Calculations on trigonal Nb2WRuC4 in P3m1 with r2SCAN-L yield a density of states within about 0.2 eV of the Fermi level of 0.443 states/eV per atom.
With DFT-LDA, we obtain for trigonal ZrCo2P2 in P-3m1 (1.5 GPa) a density of states within about 0.2 eV of the Fermi level of 0.808 states/eV per atom.
Calculations on orthorhombic AgCu2Al in Pmm2 with DFT (PBEsol) yield a density of states within about 0.2 eV of the Fermi level of 0.269 states/eV per atom, a mean Fermi velocity of 10.68 10⁵ m/s, a shear modulus (Hill average) of 34.86 GPa, a Young's modulus (Hill average) of 96.29 GPa, a Drude plasma energy (mean over directions) of 8.188 eV and a resistivity times mean free path, ρλ (mean over directions) of 8.291 10⁻¹⁶ Ω m².
Calculations on orthorhombic ZrTaGa in Imma with HSE06 hybrid DFT yield a density of states within about 0.2 eV of the Fermi level of 0.630 states/eV per atom.
Calculations on orthorhombic ZnSc2In in Cmcm with HSEsol (remark: doubtful: the cells may differ in a second way, such as a distortion that only some of them made, so their differences needn't come from the stated change) yield a density of states within about 0.2 eV of the Fermi level of 0.523 states/eV per atom.
Calculations on Au2As in Immm with DFT (PBEsol) yield a density of states within about 0.2 eV of the Fermi level of 0.329 states/eV per atom, a mean Fermi velocity of 8.280 10⁵ m/s, a Drude plasma energy (mean over directions) of 5.738 eV and a resistivity times mean free path, ρλ (mean over directions) of 13.03 10⁻¹⁶ Ω m².
Calculations on tetragonal IrRu2 in I4/mmm with DFT-LDA yield a density of states within about 0.2 eV of the Fermi level of 0.955 states/eV per atom and a mean Fermi velocity of 5.774 10⁵ m/s.
Calculations on trigonal VSeTe in P3m1 with PBEsol+SOC yield a density of states within about 0.2 eV of the Fermi level of 0.766 states/eV per atom, a largest spin moment on one atom of 1.061 μB and a largest orbital moment on one atom, in size of 0.006 μB.
With r2SCAN+rVV10, we obtain for hexagonal Sc3CoAl3Ge2 in P-62m (biaxial ε∥ = +0.5%, (10-10) plane) a density of states within about 0.2 eV of the Fermi level of 0.293 states/eV per atom, an energy relative to the unstrained cell of 0.665 meV/atom and a mean in-plane stress, positive in tension of 1.224 GPa.
Calculations on trigonal Hf2TaC3 in P-3m1 with r2SCAN meta-GGA yield a density of states within about 0.2 eV of the Fermi level of 0.211 states/eV per atom, a shear modulus (Hill average) of 219.0 GPa, a Young's modulus (Hill average) of 522.1 GPa, an elastic constant C11 of 568.0 GPa, an elastic constant C12 of 134.7 GPa and an elastic constant C13 of 144.4 GPa.
Calculations on orthorhombic NbRuN2 in Pmc21 with r2SCAN meta-GGA yield a density of states within about 0.2 eV of the Fermi level of 0.414 states/eV per atom.
With DFT-LDA, we obtain for TiNiIrSn in I-4m2 (remark: doubtful: the average over energy may be far from the value at the Fermi level itself, and can even change the other way) a density of states within about 0.2 eV of the Fermi level of 1.183 states/eV per atom and a mean Fermi velocity of 1.321 10⁵ m/s.